Simulation summary

formula  case  theory  length of the breaking O–H bond [Å]  order of the breaking oxygen-hydrogen bond from Mayer analysis  r_Cu–O (forming bond) [Å]  forming-bond Cu-O Mayer BO  r_Cu–H (forming bond) [Å]  forming-bond Cu-H Mayer BO
the transition state of the gas-phase oxidative addition CuCp + CH3OH → CuH(CH3O)Cp  singlet path  ωB97X-D3(BJ)  1.74  0.14  1.82  0.83  1.43  0.67